First-principles data

1. Ba3HgN2O (P4/mmm, No. 123): DFT (LDA) volume 21.7 Å³ per atom